First-principles data

Within transition-state theory on rev-vdW-DF2//r2SCAN+rVV10, the reaction [C4H9S]* + MoO2Cl2 → Cl* + [C4H9S]MoO2Cl* at a full inhibitor layer of butanethiol (bound by BuSH → C4H9S* + ½ H2; 6.1 per nm²) on bare W(110) (1.48 nm² cell, gas at 10 Pa) (remark: not checked against measurements; from a constrained structure, not a true saddle; the adsorbed precursor is ionized, so this holds only at about one per cell; the top may be a constrained point on the way into the layer; with estimated vibrations) is found to have a log10 of the site-normalised net rate (s⁻¹) at 250 °C, parallel reactions not considered of -20.6, a log10 of the site-normalised net rate (s⁻¹) at 400 °C, parallel reactions not considered of -16.2 and a log10 of the site-normalised net rate (s⁻¹) at 550 °C, parallel reactions not considered of -13.3. Within transition-state theory on rev-vdW-DF2//r2SCAN+rVV10, the reaction RuCp2 → Ru(C5H5)* + C5H5* (opening one of the surface's Si-O bonds; RuCp2 = bis(cyclopentadienyl)ruthenium) on amorphous SiO2 with 4.1 F per nm² (1.45 nm² cell, gas at 10 Pa) (remark: this method missed its lab check on sticking probabilities; one patch of a glass that a learned potential made; the product can fall back, so it assumes a further step that takes 1 s; the slab has a lower form) is found to have a log10 of the site-normalised net rate (s⁻¹) at 150 °C, parallel reactions not considered of -45.5, a log10 of the site-normalised net rate (s⁻¹) at 250 °C, parallel reactions not considered of -39.1, a log10 of the site-normalised net rate (s⁻¹) at 350 °C, parallel reactions not considered of -34.7 and a log10 of the site-normalised net rate (s⁻¹) at 450 °C, parallel reactions not considered of -31.5. Within transition-state theory on HSE06-D3(BJ)//r2SCAN+rVV10, the reaction [C8H17O3P]H* + HfCp(NMe2)3 → [C8H17O3P]Hf(C5H5)(NMe2)2* + HNMe2 (HfCp(NMe2)3 = (cyclopentadienyl)tris(dimethylamido)hafnium) at a full inhibitor layer of octylphosphonic acid (bound by OctPO3H2 + OH* → PC8H17O3* + H* + H2O; 5.0 per nm²), less one molecule per cell, on amorphous HfO2 surface with an OH density of 6.7 nm⁻² (lateral cell area 1.19 nm², under 10 Pa of gas) (remark: not checked against measurements; from a constrained structure, not a true saddle; one patch of a glass that a learned potential made; the final products' energy is unknown; the reference layer relaxed to a lower form; with estimated vibrations) is found to have a log10 of the site-normalised net rate (s⁻¹) at 150 °C, parallel reactions not considered of -59.4, a log10 of the site-normalised net rate (s⁻¹) at 250 °C, parallel reactions not considered of -49.4 and a log10 of the site-normalised net rate (s⁻¹) at 350 °C, parallel reactions not considered of -42.6. The reaction Co(CO)3(NO) → Co(CO)3* + NO* at a full inhibitor layer of aniline (bound by aniline → C6H6N* + ½ H2; 4.5 per nm²) on bare TiN(100) slab (lateral cell area 1.78 nm², under 10 Pa of gas) was studied in transition-state theory on rev-vdW-DF2//r2SCAN+rVV10 (remark: not checked against measurements; a higher saddle may lie on the way; no saddle was found; the product can fall back, so it assumes a further step that takes 1 s; the products lie above the transition state; with estimated vibrations), where its log10 of the site-normalised net rate (s⁻¹) at 150 °C, parallel reactions not considered equals -41.1, its log10 of the site-normalised net rate (s⁻¹) at 250 °C, parallel reactions not considered equals -36.2 and its log10 of the site-normalised net rate (s⁻¹) at 350 °C, parallel reactions not considered equals -32.9.